Simulation summary

Within r2SCAN+D3(BJ), Nb2Pd3S8 (#164) is found to have a mean electron mass of 1.41 electron masses.